Computed values

HSE06 ΔSCF on r²SCAN+rVV10 geometries run on hydroxylated α-cristobalite SiO2(101) (single silanols, 4.9 OH/nm²), C atom (in C9H24N3Zr; bonded to 3 H and N; 3.9 Å above the adsorbate-free surface's top heavy atom; one of 2 alike) of the adsorbed product of the step O-H* + Zr(NEtMe)4 → O-Zr(NEtMe)3* + HNEtMe, surface concentration Γ = 0.61 nm⁻² (remark: not checked against measurements; the product may have lower forms) finished: core-electron binding-energy shift, C 1s, relative to C bonded to 3 H and N in Zr(NEtMe)4 gas, averaged over 4 such sites = -0.13 eV